RPBE//rev-vdW-DF2 gives CH3CH(CH2)CH3 adsorbed on Al/Ir-terminated IrAl(110) (remark: the same calculation in rev-vdW-DF2 missed its lab check) an E_f (vs. CH4(g), H2(g)) of 3.38 eV.
HISS predicts that O-site N in amorphous In-Zn mixed oxide ([In]:[Zn] = 1:5) (O site, host d(O–Zn) = 2.02, 2.04, 2.05 Å and d(O–In) = 2.30 Å, E_F = E_CBM, μ = ½E(N2) and ½E(O2)) (remark: a learned potential made the glass; not checked against measurements, and a related check on crystals missed; one site in one model) has a formation energy in charge state +1 of 5.53 eV and a formation energy in charge state -1 of 3.64 eV.
rev-vdW-DF2 gives Ti(N(CH3)2)Cl adsorbed on Si-terminated C49-TiSi2(021) (axes a < c < b) (remark: this method missed its lab check) a formation energy with Ti(s), CH4(g), NH3(g), HCl(g) and H2(g) as reference species of -1.76 eV.
RPBE//rev-vdW-DF2 predicts that CCHC(C)CHCHCC on O-precovered Ru(0001) (3.9 O/nm²) (slab cell with a surface area of 1.02 nm²) (remark: the same calculation in rev-vdW-DF2 missed its lab check on clean surfaces; the layer rearranges into a higher form than its reference, and a lower one may exist) has an E_f (vs. CH4(g), H2(g)) of 12.28 eV and an adsorption energy relative to that on the clean surface (positive = destabilized) of 1.17 eV.
optB88-vdW//rev-vdW-DF2 gives SiI3 adsorbed on Si-terminated PtSi(011) (axes b < a < c) (remark: the same calculation in rev-vdW-DF2 missed its lab check; a pose with a barely broken bond is lower; some starts fell apart, so it may be short-lived) an E_form (ref. HI(g), SiH4(g), H2(g)) of -3.62 eV.
HSE06 (relaxed in HSE06) gives interstitial Cl in amorphous In-Ga-Zn-O with an In:Ga:Zn atomic ratio of 1:3:6 (at a site where it rests at charge -1 as a chloride ion, with Cl bonded to Zn at 2.53 Å, Ga at 2.58 Å, Zn at 2.71 Å, Zn at 2.77 Å, In at 2.84 Å, Fermi level at the conduction band minimum, against ½Cl2) (remark: a learned potential made the glass; not checked against measurements; one site in one model) a formation energy in charge state -1 of -0.83 eV.
optB88-vdW//rev-vdW-DF2 predicts that HCOO on Cl-precovered Mo(110) (5.3 Cl/nm²) (slab cell with a surface area of 1.12 nm²) (remark: the same calculation in rev-vdW-DF2 missed its lab check on clean surfaces; the layer rearranges into a higher form than its reference, and a lower one may exist) has an E_form (ref. H2O(g), CH4(g), H2(g)) of 0.08 eV and an adsorption energy relative to that on the clean surface (positive = destabilized) of 0.34 eV.
optB88-vdW//rev-vdW-DF2 predicts that CH2 on the mixed nitrogen/titanium-terminated TiN (100) surface (remark: the same calculation in rev-vdW-DF2 missed its lab check) has an E_f (vs. CH4(g), H2(g)) of 1.91 eV.
hybrid DFT (HSE06) gives a peroxide-type STH defect (q = +2) in a-InGaZnO4 (3 K/ps quench) (on atoms within a few Å of an O site at the top of the valence band, originally bonded to Ga at 1.86 Å, Zn at 2.01 Å, Ga at 2.08 Å, Zn at 2.16 Å, Fermi level at the conduction band minimum, against the perfect film) (remark: a learned potential made the glass; not checked against measurements, and a related check on crystals missed; one site in one model; includes a lasting rearrangement of the glass) a formation energy in charge state +2 of 3.48 eV.
r2SCAN+rVV10//rev-vdW-DF2 predicts that SiHCl2 on Si-terminated CoSi2(111) with 16.1 preadsorbed Si atoms per nm² (slab cell with a surface area of 1.12 nm²) (remark: the same calculation in rev-vdW-DF2 missed its lab check on clean surfaces) has an E_form (ref. HCl(g), SiH4(g), H2(g)) of -2.51 eV and an adsorption energy relative to that on the clean surface (positive = destabilized) of 0.29 eV.
RPBE//rev-vdW-DF2 predicts that cyclo[CCCCHCHCH] adsorbed on Ir(211) (remark: the same calculation in rev-vdW-DF2 missed its lab check) has an E_f (vs. CH4(g), H2(g)) of 7.87 eV.
RPBE//rev-vdW-DF2 gives CHCHC(CHC)CHCH* on Ni(111) (remark: the same calculation in rev-vdW-DF2 missed its lab check) an E_f (vs. CH4(g), H2(g)) of 10.41 eV.
hybrid DFT (HSE06) predicts that interstitial O in amorphous In-Ga-Zn oxide (In:Ga:Zn = 3:1:2) (at a site where it rests at charge 0 as a peroxide ion, with O bonded to Zn at 2.02 Å, and O bonded to Zn at 1.93 Å, Ga at 1.98 Å, In at 2.39 Å, Fermi level at the conduction band minimum, against ½O2) (remark: a learned potential made the glass; not checked against measurements, and a related check on crystals missed; one site in one model) has a formation energy in charge state 0 of 1.40 eV and a formation energy in charge state -2 of -0.23 eV.
RPBE//rev-vdW-DF2 predicts that CH3CH2CH2 on the Al-terminated (110) surface of Al3Ta (remark: the same calculation in rev-vdW-DF2 missed its lab check) has an E_f (vs. CH4(g), H2(g)) of 2.35 eV.
optB88-vdW//rev-vdW-DF2 predicts that SiH2I adsorbed on Si-terminated t-WSi2(112) (remark: the same calculation in rev-vdW-DF2 missed its lab check; some starts fell apart, so it may be short-lived) has an E_form (ref. SiH4(g), HI(g), H2(g)) of -1.80 eV.
RPBE//rev-vdW-DF2 gives CH2NC(CH3)NCH adsorbed on Ni-terminated δ-Ni2Si(100) (axes b < a < c) (remark: the same calculation in rev-vdW-DF2 missed its lab check) an E_form (ref. CH4(g), NH3(g), H2(g)) of 6.99 eV.